First-principles data

1. InP, Mn-for-In substitution (Mn_In), q = -1, S = 5/2, approximately Td symmetry: PBEsol on HSE06 geometries sum of In atomic spin populations 0.24 electrons, sum of Mn atomic spin populations 4.39 electrons, sum of P atomic spin populations 0.37 electrons
2. bixbyite In2O3 (Ia-3), Pd on In's site, charge 0, spin 1/2, on the In site with 6 O at a mean 2.18 Å, about Ci symmetry: HSE06 sum of In atomic spin populations 0.01 electrons, sum of O atomic spin populations 0.35 electrons, sum of Pd atomic spin populations 0.64 electrons